Calculated properties

According to PBEsol ΔSCF on r²SCAN+rVV10 geometries, a C atom (bonded to O and 2 C, and to O of the surface) of intact adsorbed hexafluoroacetylacetone (enol) on amorphous HfO2 with 6.7 F per nm² (coverage 0.84 per nm²) (remark: not checked against measurements; one small patch, and a learned potential made the glass; the surface is metastable, as it has a lower form; a bond of the surface opens) has a relative C 1s binding energy (zero at C bonded to O and 2 C in Hhfac vapour, 1.31, 1.36 and 1.52 Å from the neighbouring heavy atoms) of -0.15 eV.
According to r²SCAN+rVV10, the band of the O-H stretch of weakly hydrogen-bonded OH bonded to Si (one mode per cell) at the reacting site before the step O-Hf(C5H5)(NMe2)(OH)* + H2O → O-Hf(C5H5)(OH)2* + HNMe2 (earlier: HfCp(NMe2)3 binds at O-H and loses NMe2 as HNMe2, then H2O replaces the grafted group's NMe2 with OH, releasing HNMe2) on α-cristobalite SiO2(101) surface with 4.9 single silanol groups per nm² (1.6 nm² surface cell) (remark: such values missed their lab check in r2SCAN+rVV10; rough for a hydrogen-bonded group) has an anharmonic frequency (Morse estimate) of 3471 cm⁻¹.